DFT-HSE06 run on 4H-carborundum, complex formed by an Al-on-Si substitution and a Cl-on-C substitution, 4H polytype, charge +1, spin 1/2, on the hexagonal site of C and the hexagonal site of Si, about Cs symmetry, nucleus: C with 4 Si at 1.88 to 1.89 Å, 4.39 Å from the atom with the most spin finished: isotropic HFCC for ¹³C = 23.2 MHz, ¹³C anisotropic hyperfine parameter b (A∥ = a + 2b) = 1.44 MHz, spin-up minus spin-down electron count in the atom's Voronoi cell = 0.015 electrons, s contribution to the site's PAW-sphere spin magnetisation = 0.003 electrons, PAW-sphere p spin population of the atom = 0.008 electrons
r2SCAN on HSE06 geometries run on carbon (Fd-3m), substitutional Co atom, charge -2, spin 3/2, about Td symmetry, nucleus: C with 4 C at 1.52 to 1.54 Å, 5.06 Å from the atom with the most spin, mean of 12 alike (remark: in a test radical the isotropic part was over 25% off the all-electron value) finished: isotropic HFCC for ¹³C = 0.82 MHz, ¹³C anisotropic hyperfine parameter b (A∥ = a + 2b) = 0.27 MHz